DFT results

MnTe [Fm-3m], at 3 GPa by r2SCAN meta-GGA (remark: doubtful: it includes the strain energy of another functional's geometry) => enthalpy relative to the zinc blende structure -51.87 meV/atom